Computed values

At the DFT-PBEsol level, Hf<sub>2</sub>RhRu (No. 123) shows a lowest optical phonon frequency at Γ (imaginary shown as negative) of 88.55 cm^-1.
At the DFT-PBEsol level, CoLaP<sub>2</sub>Pd (No. 129) shows a lowest optical phonon frequency at Γ (imaginary shown as negative) of 98.91 cm^-1.
According to DFT-PBEsol, AlCa<sub>2</sub>Ga<sub>3</sub> (No. 8) has a lowest optical phonon frequency at Γ (imaginary shown as negative) of 100.5 cm^-1.
At the MACE-MPA-0 (machine-learned potential) level, LaCoGeN (P4/nmm) shows a lowest optical phonon frequency at Γ (imaginary shown as negative) of 80.17 cm^-1.
According to rVV10, AtPoRh (No. 12) has a lowest optical phonon frequency at Γ (imaginary shown as negative) of 50.45 cm^-1.
According to PET-MAD-S 1.6 (machine-learned potential), Mo<sub>2</sub>Zn (No. 164) has a lowest optical phonon frequency at Γ (imaginary shown as negative) of 114.7 cm^-1.
At the DFT-PBEsol level, AsPt<sub>3</sub>Y (No. 107) shows a lowest optical phonon frequency at Γ (imaginary shown as negative) of 91.01 cm^-1.
According to DFT-r2SCAN, Sb2Te3 (Fdd2) (remark: doubtful: it relaxed to a cell whose proportions differ from the given one's by over 8%) has a lowest optical phonon frequency at Γ (imaginary shown as negative) of -44.26 cm^-1.
At the PET-OMat-S (machine-learned potential) level, CoGa<sub>3</sub>La<sub>3</sub>Sn<sub>2</sub> (No. 189) shows a lowest optical phonon frequency at Γ (imaginary shown as negative) of 68.81 cm^-1.
According to EAM (force field), Al<sub>2</sub>NiPd<sub>3</sub>Zr<sub>2</sub> (No. 156) has a lowest optical phonon frequency at Γ (imaginary shown as negative) of 69.94 cm^-1.
At the PET-OMat-S (machine-learned potential) level, Rh3Cu (I4/mmm) shows a lowest optical phonon frequency at Γ (imaginary shown as negative) of 98.65 cm^-1.
At the MACE-MPA-0+D3(BJ) (machine-learned potential) level, Nb<sub>2</sub>S<sub>6</sub>Se<sub>4</sub>Sn<sub>3</sub> (No. 8) shows a lowest optical phonon frequency at Γ (imaginary shown as negative) of -63.06 cm^-1.
At the PET-MAD-S 1.6 (machine-learned potential) level, AuBaMg<sub>2</sub>Pt (No. 107) shows a lowest optical phonon frequency at Γ (imaginary shown as negative) of 75.28 cm^-1.
According to MACE-MPA-0 (machine-learned potential), Hf4CN (Cmmm) has a lowest optical phonon frequency at Γ (imaginary shown as negative) of 28.09 cm^-1.
At the PET-OMat-S (machine-learned potential) level, Mg<sub>3</sub>Rh<sub>2</sub>Zn<sub>4</sub> (No. 12) shows a lowest optical phonon frequency at Γ (imaginary shown as negative) of 85.33 cm^-1.
According to DFT-PBEsol, CuOSSc (No. 129) has a lowest optical phonon frequency at Γ (imaginary shown as negative) of 42.50 cm^-1.